## tetragonal TiNiSi4 (P4/mmm, no. 123), -1.6% biaxial strain parallel to (100)
DFT (r2SCAN) results
V/N: 14.3 Å^3/atom

## C15 Laves phase TaV2
DFT (LDA) results
mean density of states in a window of roughly ±0.2 eV centred on EF: 1.385 states/eV per atom

## triclinic SnZrI4Cl2 (P-1, no. 2)
hybrid DFT (HSE06) results
longitudinal sound velocity vl (polycrystalline): 2.257 km s⁻¹
polycrystalline transverse sound velocity: 1.357 km s⁻¹
Debye temperature from elastic constants: 132.0 K

## monoclinic ordered Mg0.5Hg0.5Te0.75Se0.25 (Cm, no. 8)
hybrid DFT (HSE06) results
V/N: 32.6 Å^3/atom

## tetragonal Na2CdSnSe4 (I-4, no. 82)
MACE-MPA-0 (machine-learned potential) results
lowest q = 0 optical phonon frequency ν_opt (minus sign if imaginary): 43.48 cm⁻¹

## cubic Fr2MnCl6 (Fm-3m, no. 225)
DFT-PBEsol results
bulk modulus: 11 GPa

## tetragonal ordered In0.25Ga0.5Al0.25Sb (I-42m, no. 121)
DFT-PBEsol results
bulk modulus: 50 GPa

## hcp iron, -0.75% biaxial strain parallel to (11-20)
DFT (r2SCAN) results
a: 2.423 angstrom
c-axis lattice parameter: 3.816 angstrom
crystallographic density Dx: 9.498 g/cc
average distance from each atom to its closest neighbor: 2.367 angstrom
minimum first-shell coordination distance d_min of Fe: 2.367 angstrom
distance from Fe to its farthest first-shell neighbor: 2.446 angstrom
experiment: unstrained Fe (Im-3m): density = 7800 kg/m³ (purified)

## tetragonal CaTiIr (P4/nmm, no. 129)
DFT (LDA) results
mean density of states in a window of roughly ±0.2 eV centred on EF: 1.195 states/eV per atom

## CaIn2O4 (Cmcm), +1.5% biaxial strain in the (100) plane, other dimensions held
rev-vdW-DF2 results
calculated electronic band gap: 1.67 eV
experiment: unstrained CaIn2O4 (Pnma): band gap = 3.2 eV (powder, approximate, RuO2-loaded photocatalyst)

## orthorhombic ordered W0.25Mo0.75Te2 (Imm2, no. 44), -1.5% biaxial strain parallel to (010)
rVV10 results
calculated electronic band gap: 0.70 eV

## triclinic CsRbHOCl (P1, no. 1)
GAM results
V/N: 28.6 Å^3/atom

## monoclinic ordered Na0.5Li0.5AuPbTe2 (P2, no. 3), uniaxially strained by -3% along [100]
DD-r2SCANH results
calculated smallest valence-to-conduction band gap at the same k-point: 2.086 eV

## tetragonal ordered Ba2.5Sr0.5Zn (I4/mmm, no. 139)
DFT-PBEsol results
longitudinal sound velocity vl (polycrystalline): 2.520 km s⁻¹
polycrystalline transverse sound velocity: 1.525 km s⁻¹
Debye temperature from elastic constants: 142.3 K

## rhombohedral ordered Sn0.1875Si0.3125Ge0.5 (R3m, no. 160)
DFT-PBEsol results
lowest q = 0 optical phonon frequency ν_opt (minus sign if imaginary): 29.85 cm⁻¹
direction-averaged lattice contribution to the thermal conductivity at 300 K: 20.83 W/m·K
lattice contribution to the thermal conductivity normal to the c axis at 300 K: 25.18 W/m·K
phonon thermal conductivity along the c-axis at 300 K: 12.14 W/m·K
κl,avg (300 K, no isotope scattering): 23.84 W/m·K

## monoclinic Sr2SnS4 (P21/m, no. 11)
DFT-PBEsol results
lowest q = 0 optical phonon frequency ν_opt (minus sign if imaginary): -73.80 cm⁻¹
mean electronic dielectric constant ε∞: 5.310
long-wavelength refractive index n∞ averaged over polarisation directions: 2.304

## orthorhombic RbCa2Cl5 (Immm, no. 71)
hybrid DFT (HSE06) results
a: 4.275 angstrom
lattice constant b: 7.020 angstrom
c-axis lattice parameter: 14.78 angstrom
crystallographic density Dx: 2.568 g/cc
average distance from each atom to its closest neighbor: 2.869 angstrom
minimum first-shell coordination distance d_min of Ca: 2.712 angstrom

## trigonal ordered In0.5Ga0.5S0.5Se0.5 (P3m1, no. 156), +1.5% biaxial strain parallel to (0001)
DFT (LDA) results
calculated smallest valence-to-conduction band gap at the same k-point: 0.291 eV

## trigonal LiInGeF6 (P312, no. 149)
hybrid DFT (HSE06) results
calculated smallest valence-to-conduction band gap at the same k-point: 5.122 eV

## tetragonal Pd2CuAl4 (P4/mmm, no. 123)
PET-MAD-S 1.6 (machine-learned potential) results
formation energy per atom: -0.59 eV/atom

## rhombohedral ordered Ge0.75Si0.25 (R3m, no. 160), +1% biaxial strain parallel to (0001)
Tersoff (force field) results
elastic strain energy: 2.580 meV per atom
direction-averaged in-plane stress σip (positive for tension): 1.858 GPa

## TaTi3C4 (Cmmm)
GFN1-xTB (tight binding) results
remark: without LO-TO splitting
highest Γ-point phonon frequency: 709 cm⁻¹

## GeF4 (I-43m), at 2 GPa
r2SCAN+D3(BJ) results
calculated electronic band gap: 6.24 eV

## CuCdVO4 (Cmcm)
r2SCAN+D3(BJ) results
remark: doubtful
static dielectric constant ε0: 12.6